DFT results

Q: What does PBE give for Cu–0.1 at.% Zr alloy (200 nm grain size, Σ5(310) GBs)?
A: The energy of segregation is -1.80 eV.

Task: estimate the PBE result for Cu–0.155 at.% In alloy (80 nm grain size, Σ5(310) GBs).
Answer: energy of segregation -0.940 eV

Q: What does PBE give for 0.12% Ta-doped Cu with 200 nm grains and Σ5(100) twist GBs?
A: The energy of segregation is -0.638 eV.